Crystal	Symmetry	Theory	Remark	Formation enthalpy [eV atom⁻¹]
Au2CuSn intermetallic	R3m	rev-vdW-DF2	doubtful: it includes the strain energy of another functional's geometry	-0.03
Cu1 In1 S4 Sb1	Imma	r2SCAN+D4	-	-0.52
cubic In2Ge2O7	-	PBEsol	-	-1.75
Cu1 F6 Sb1	P3m1	PBEsol	-	-1.98
Cd3SnPb2As3Sb3	Cm	HSE06	-	-0.05
Nb3Cu5	P4/mmm	r²SCAN	-	0.08
WAu3 intermetallic	P63/mmc	WC	doubtful: it includes the strain energy of another functional's geometry	0.52
Ba2CaS3	P-3m1	WC	-	-2.29
CuCo2Sn2 intermetallic	Pmma	PBEsol	-	-0.13
ZrSc2Ti3Sn3 intermetallic	Amm2	r2SCAN+SOC	-	-0.48
iridium silicide Ir3Si4	R-3m	r²SCAN	-	-0.57
C4H4GaI3N2	P-1	PET-MAD-S 1.6+D3(BJ) (machine-learned potential)	-	-0.26
chromium tin carbide Cr2SnC	R3m	PBEsol	-	0.02
WPd8	I4/mmm	r²SCAN	-	-0.12
Cl5 Hf2 O1	I4/mmm	PBEsol	-	-1.99
Cu1 Hf1 Ni1 Sn4 Zr1	Pmm2	LDA	doubtful: it includes the strain energy of another functional's geometry	-0.33
C4 Hf5 S1	R-3m	PBEsol	-	-1.13
Ti2WAl2 intermetallic	C2/m	rSCAN	doubtful: it includes the strain energy of another functional's geometry	-0.27
NiAg5In4	C2/m	r2SCAN+rVV10	-	0.02
mercury manganese sulfide HgMn6S7	I-4m2	MACE-MPA-0 (machine-learned potential)	-	-0.48
Br1 Ir1 Te1	R3m	rVV10	-	-0.33
Mo4CoPt2Ni	Amm2	MACE-MPA-0 (machine-learned potential)	-	-0.07
Br1 Cu1 I1 Tl1	P3m1	TM	doubtful: it includes the strain energy of another functional's geometry	-0.43
iron cobalt gallium germanide Fe8Co4GaGe3	P-43m	SevenNet-l3i5 (machine-learned potential)	-	-0.18